First-principles data

According to PBEsol+DMFT at 600 K with a fixed double counting, paramagnetic, CrAlSi2 [Cmcm] (double counting: fixed, bands: pbesol, kelvin: 600) has a PM-state E_gap (DMFT) of 0.0 eV, a DMFT mass enhancement 1/Z of 1.17, a Sommerfeld coefficient γ per formula unit from DMFT of 4.7 mJ/(mol K²), a largest long-lived local moment along one axis in paramagnetic DMFT of 0.17 μB and a highest DMFT-calculated instantaneous local moment along the quantization axis of 1.82 μB.
At the r²SCAN+DMFT at 600 K with U = 5.8 eV and a fixed double counting, paramagnetic level, Cr1 N1 Ti3 [#221] (u: 5.8, double counting: fixed, bands: r2scan, kelvin: 600) shows a PM-state E_gap (DMFT) of 0.0 eV, a largest long-lived local moment along one axis in paramagnetic DMFT of 2.38 μB and a highest DMFT-calculated instantaneous local moment along the quantization axis of 3.11 μB.
According to r²SCAN+DMFT at 600 K, paramagnetic, LiCa6Ni3O12 [R32] (double counting: following, kelvin: 600) (remark: probably too wide) has a PM-state E_gap (DMFT) of 1.8 eV.
At the r²SCAN+DMFT at 600 K with a fixed double counting, paramagnetic level, As1 Co2 Mn1 [#225] (double counting: fixed, kelvin: 600) shows a PM-state E_gap (DMFT) of 0.0 eV, a largest long-lived local moment along one axis in paramagnetic DMFT of 3.42 μB and a highest DMFT-calculated instantaneous local moment along the quantization axis of 3.59 μB.
According to PBEsol+DMFT at 600 K with a fixed double counting, paramagnetic, C2 Mn1 Nb4 [#63] (double counting: fixed, bands: pbesol, kelvin: 600) has a PM-state E_gap (DMFT) of 0.0 eV, a DMFT mass enhancement 1/Z of 1.43, a Sommerfeld coefficient γ per formula unit from DMFT of 13.8 mJ/(mol K²), a largest long-lived local moment along one axis in paramagnetic DMFT of 0.71 μB and a highest DMFT-calculated instantaneous local moment along the quantization axis of 2.18 μB.
At the PBEsol+DMFT at 600 K with a fixed double counting, paramagnetic level, Fe1 V1 [#140] (double counting: fixed, bands: pbesol, kelvin: 600) shows a PM-state E_gap (DMFT) of 0.0 eV, a DMFT mass enhancement 1/Z of 1.46, a Sommerfeld coefficient γ per formula unit from DMFT of 10.6 mJ/(mol K²), a largest long-lived local moment along one axis in paramagnetic DMFT of 0.73 μB and a highest DMFT-calculated instantaneous local moment along the quantization axis of 1.91 μB.
According to r²SCAN+DMFT at 300 K with a fixed double counting, paramagnetic, Ru3 Si2 V1 [#63] (double counting: fixed, bands: r2scan, kelvin: 300) has a PM-state E_gap (DMFT) of 0.0 eV, a largest long-lived local moment along one axis in paramagnetic DMFT of 0.49 μB and a highest DMFT-calculated instantaneous local moment along the quantization axis of 1.90 μB.
According to r²SCAN+DMFT at 600 K with a fixed double counting, paramagnetic, Co4 Fe9 [#87] (double counting: fixed, bands: r2scan, kelvin: 600) has a PM-state E_gap (DMFT) of 0.0 eV, a largest long-lived local moment along one axis in paramagnetic DMFT of 2.29 μB and a highest DMFT-calculated instantaneous local moment along the quantization axis of 2.60 μB.
At the PBEsol+DMFT at 600 K with a fixed double counting, paramagnetic level, Ca1 H2 Ni2 [#139] (double counting: fixed, bands: pbesol, kelvin: 600) shows a PM-state E_gap (DMFT) of 0.0 eV, a DMFT mass enhancement 1/Z of 2.00, a Sommerfeld coefficient γ per formula unit from DMFT of 24.7 mJ/(mol K²), a largest long-lived local moment along one axis in paramagnetic DMFT of 0.30 μB and a highest DMFT-calculated instantaneous local moment along the quantization axis of 1.02 μB.
According to PBEsol+DMFT at 600 K with J = 0 eV and a fixed double counting, paramagnetic, Ti2MoCo4Al [P4/mmm] (j: 0.0, double counting: fixed, bands: pbesol, kelvin: 600) has a PM-state E_gap (DMFT) of 0.0 eV, a DMFT mass enhancement 1/Z of 1.36, a Sommerfeld coefficient γ per formula unit from DMFT of 45.0 mJ/(mol K²), a largest long-lived local moment along one axis in paramagnetic DMFT of 0.22 μB and a highest DMFT-calculated instantaneous local moment along the quantization axis of 1.62 μB.
At the r²SCAN+DMFT at 600 K with a fixed double counting, paramagnetic level, Mg1 Mo3 N6 V1 [#188] (double counting: fixed, bands: r2scan, kelvin: 600) shows a PM-state E_gap (DMFT) of 0.0 eV, a largest long-lived local moment along one axis in paramagnetic DMFT of 0.94 μB and a highest DMFT-calculated instantaneous local moment along the quantization axis of 1.77 μB.
According to PBEsol+DMFT at 600 K with a fixed double counting, paramagnetic, Fe1 Ge1 Sc1 [#189] (double counting: fixed, kelvin: 600) has a PM-state E_gap (DMFT) of 0.0 eV, a DMFT mass enhancement 1/Z of 2.60, a Sommerfeld coefficient γ per formula unit from DMFT of 31.9 mJ/(mol K²), a largest long-lived local moment along one axis in paramagnetic DMFT of 1.40 μB and a highest DMFT-calculated instantaneous local moment along the quantization axis of 2.17 μB.
At the r²SCAN+DMFT at 600 K with a fixed double counting, paramagnetic level, Mo3Mn [P4/mmm] (double counting: fixed, bands: r2scan, kelvin: 600) shows a PM-state E_gap (DMFT) of 0.0 eV, a largest long-lived local moment along one axis in paramagnetic DMFT of 0.91 μB and a highest DMFT-calculated instantaneous local moment along the quantization axis of 2.15 μB.
According to PBEsol+DMFT at 600 K with a fixed double counting, paramagnetic, Pd6S [P-31c] has a PM-state E_gap (DMFT) of 0.0 eV, a DMFT mass enhancement 1/Z of 1.08, a Sommerfeld coefficient γ per formula unit from DMFT of 8.9 mJ/(mol K²), a highest DMFT-calculated instantaneous local moment along the quantization axis of 0.71 μB and a largest long-lived local moment along one axis in paramagnetic DMFT of 0.03 μB.
At the PBEsol+DMFT at 600 K with a fixed double counting, paramagnetic level, Ni1 Rh2 Sr2 [#164] (double counting: fixed, bands: pbesol, kelvin: 600) shows a PM-state E_gap (DMFT) of 0.0 eV, a DMFT mass enhancement 1/Z of 1.37, a Sommerfeld coefficient γ per formula unit from DMFT of 31.7 mJ/(mol K²), a largest long-lived local moment along one axis in paramagnetic DMFT of 0.29 μB and a highest DMFT-calculated instantaneous local moment along the quantization axis of 1.15 μB.
At the r²SCAN+DMFT at 600 K with a fixed double counting, paramagnetic level, Co4 H1 Ni7 Pt1 [#123] (double counting: fixed, bands: r2scan, kelvin: 600) shows a PM-state E_gap (DMFT) of 0.0 eV, a largest long-lived local moment along one axis in paramagnetic DMFT of 0.91 μB and a highest DMFT-calculated instantaneous local moment along the quantization axis of 1.63 μB.
According to r²SCAN+DMFT at 600 K with a fixed double counting, paramagnetic, Fe6Cu2Al [R-3] (double counting: fixed, bands: r2scan, kelvin: 600) has a PM-state E_gap (DMFT) of 0.0 eV, a largest long-lived local moment along one axis in paramagnetic DMFT of 1.75 μB and a highest DMFT-calculated instantaneous local moment along the quantization axis of 2.31 μB.
According to PBEsol+DMFT at 600 K with a fixed double counting, paramagnetic, Zr4Fe4Ge7 [I4/mmm] (double counting: fixed, kelvin: 600) has a PM-state E_gap (DMFT) of 0.0 eV, a DMFT mass enhancement 1/Z of 2.00, a Sommerfeld coefficient γ per formula unit from DMFT of 77.3 mJ/(mol K²), a largest long-lived local moment along one axis in paramagnetic DMFT of 0.90 μB and a highest DMFT-calculated instantaneous local moment along the quantization axis of 1.93 μB.
At the PBEsol+DMFT at 600 K with a fixed double counting, paramagnetic level, Co2 Hf2 Pd13 Ti3 [#123] shows a PM-state E_gap (DMFT) of 0.0 eV, a DMFT mass enhancement 1/Z of 1.59, a Sommerfeld coefficient γ per formula unit from DMFT of 32.3 mJ/(mol K²), a highest DMFT-calculated instantaneous local moment along the quantization axis of 1.61 μB and a largest long-lived local moment along one axis in paramagnetic DMFT of 0.50 μB.
At the r²SCAN+DMFT at 600 K, paramagnetic level, H2 Mn1 N6 V11 [#6] (double counting: following, bands: r2scan, kelvin: 600) shows a PM-state E_gap (DMFT) of 0.0 eV.
At the r²SCAN+DMFT at 600 K with a fixed double counting, paramagnetic level, Al1 Fe1 Sc1 [#74] (double counting: fixed, bands: r2scan, kelvin: 600) shows a PM-state E_gap (DMFT) of 0.0 eV, a largest long-lived local moment along one axis in paramagnetic DMFT of 0.90 μB and a highest DMFT-calculated instantaneous local moment along the quantization axis of 1.92 μB.
At the r²SCAN+DMFT at 600 K with a fixed double counting, paramagnetic level, alpha-RhBi4 shows a PM-state E_gap (DMFT) of 0.0 eV, a DMFT mass enhancement 1/Z of 1.02, a Sommerfeld coefficient γ per formula unit from DMFT of 3.0 mJ/(mol K²), a highest DMFT-calculated instantaneous local moment along the quantization axis of 1.16 μB and a largest long-lived local moment along one axis in paramagnetic DMFT of 0.03 μB. When RhBi4 (hexagonal) is measured, the band gap is 0 eV (a metal, no gap).
At the PBEsol+DMFT at 600 K with a fixed double counting, paramagnetic level, C1 Ge2 V2 Y2 [#139] (double counting: fixed, bands: pbesol, kelvin: 600) shows a PM-state E_gap (DMFT) of 0.0 eV, a DMFT mass enhancement 1/Z of 1.28, a Sommerfeld coefficient γ per formula unit from DMFT of 15.7 mJ/(mol K²), a largest long-lived local moment along one axis in paramagnetic DMFT of 0.40 μB and a highest DMFT-calculated instantaneous local moment along the quantization axis of 1.86 μB.
According to PBEsol+DMFT at 600 K with a fixed double counting, paramagnetic, Bi2 Co1 Pb2 Pd5 Se4 [#1] (double counting: fixed, bands: pbesol, kelvin: 600) has a PM-state E_gap (DMFT) of 0.0 eV, a DMFT mass enhancement 1/Z of 1.64, a Sommerfeld coefficient γ per formula unit from DMFT of 21.6 mJ/(mol K²), a largest long-lived local moment along one axis in paramagnetic DMFT of 0.80 μB and a highest DMFT-calculated instantaneous local moment along the quantization axis of 1.54 μB.